Simulation summary

1. reaction IrO(cod)* → Ir(cod)* + O* on Ir(111), cod: 1,5-cyclooctadiene: RPBE//rev-vdW-DF2 activation energy (Ea) relative to the adsorbed reactant state 0.03 eV